Compound, System, Functional, Remark, Formation energy from bulk rutile (P42/mnm) and free HF molecules at 0 K [meV per cation], Bulk energy difference ΔE (parent crystal minus P42/mnm rutile) [meV per cation]
a free-standing (100) film of 8 cation layers cut from anatase (I41/amd) TiO2, "2×1 cell, with 4 HF taken up on each face per 72 Å² cell", PBEsol on r2SCAN+rVV10 geometries, not checked against measurements; these methods wrongly put other TiO2 phases below rutile, -188.1, -63.4